Calculated properties

interstitial Si near the interface of SiO2 on Si(001) (model 3), 2.3 Å into amorphous SiO2 from interface 1, bonded to 2 O + 2 Si at charge +2 and to 3 Si at charge -2 by hybrid DFT (HSE06) (remark: one site in one model; one charge is only metastable; includes a wider rearrangement of the stack; the defect moves or rebonds away from this site; not converged with the cell's size; its depth differs with its charge; this method missed its lab check) => 0/-2 CTL with respect to the VBM of Si 2.50 eV, E_CBM(Si) − ε(0/-2) -1.37 eV, 0/-2 CTL referenced to the VBM of amorphous SiO2 5.95 eV, separation between the amorphous SiO2 conduction-band edge and the 0/-2 trap level, E_C − E_t 1.53 eV